We ran r2SCAN meta-GGA on TaNi in P4/nmm, tetragonal and found that its volume is 14.2 Å³/atom.